* Pca2_1 ZrO2 (010) slab in vacuum (6 cation layers), polar along c, each face carrying 2 NH3 per 27 Å² surface cell: r2SCAN+rVV10 (remark: not checked against measurements) surface stress fxx (x along the 5.08 Å cell edge, tensile > 0) -0.37 N/m, surface stress perpendicular to the 5.08 Å cell edge (tensile positive) -0.88 N/m, shear surface stress along the 5.08 Å cell edge (absolute value) 0.00 N/m